hydroxylated α-cristobalite SiO2(101) (single silanols, 4.9 OH/nm²), surface O atom (bonded to Si, and to Zr of the adsorbate; 0.3 Å below the adsorbate-free surface's top heavy atom) beside the adsorbed product of the step O-SiMe3* + ZrCl4 → O-ZrCl3* + SiMe3Cl (earlier: SiMe3(NMe2) binds at O-H and loses NMe2 as HNMe2), coverage = 0.61/nm2 / r²SCAN+rVV10 (remark: the product may have lower forms) / bond length O-Si 1.62 Å / bond length O-Zr (to the adsorbate) 1.93 Å